First-principles data

Cs2CaF4 (space group I4/mmm, No. 139) by r2SCAN+rVV10 -> net magnetic moment 0.0 μB/atom
La4AlBiTe2 (space group P4/mmm) by r2SCAN -> net magnetic moment 0.0 μB/atom
Mo2GeC (space group P63/mmc, No. 194) by r2SCAN -> net magnetic moment 0.0 μB/atom
YScO3 (space group R3c, No. 161) by HSE06 -> net magnetic moment 0.0 μB/atom
MgGa3SnP5 (space group P1) by r2SCAN -> net magnetic moment 0.0 μB/atom
Mg3S8 (space group R-3, No. 148) by r2SCAN+rVV10 -> net magnetic moment 0.0 μB/atom
V3(PO4)2 (space group Pca21) by r2SCAN+U (remark: the magnetic order is undecided) -> net magnetic moment 0.2 μB/atom
HfMoO5 (space group Pnma, No. 62) by r2SCAN -> net magnetic moment 0.0 μB/atom
Ti3As3Te (space group I-43m, No. 217) by PBEsol -> net magnetic moment 0.0 μB/atom
AgHf2Te4 (space group P2/m, No. 10) by r2SCAN+rVV10 -> net magnetic moment 0.0 μB/atom
Y5TaN6 (space group P63/mmc) by r2SCAN -> net magnetic moment 0.0 μB/atom
Hf2Ge8TaMoF32 (space group P-1) by r2SCAN+rVV10 (remark: the magnetic order is undecided) -> net magnetic moment 0.1 μB/atom